{"formula": "rhombohedral Cu1 In1 Sn6", "sg": "#148", "xc": "r²SCAN", "remark": "doubtful: it relaxed to a cell whose proportions differ from the given one's by over 8%", "DOS within ~0.2 eV of E_F [states/eV per atom]": 0.458}
{"formula": "tetragonal Ag3 Li4", "sg": "#139", "case": "same cell size and shape as Mg₄Ag₃", "xc": "AM05", "DOS within ~0.2 eV of E_F [states/eV per atom]": 0.334}